Simulation summary

| formula | space group | theory | electronic density of states near the Fermi level (within about 0.4 eV) [states/eV per atom] | shear modulus (VRH average) [GPa] | modulus of elasticity (Hill average) [GPa] | frequency of the highest optical mode at Γ in the computed cell [cm-1] | ν (Hill average) | polycrystalline P-wave velocity [km s⁻¹] |
|---|---|---|---|---|---|---|---|---|
| Ti4S5O | C2 | r2SCAN meta-GGA | 0.581 | 55.79 | 137.6 | 440.2 | 0.233 | 6.587 |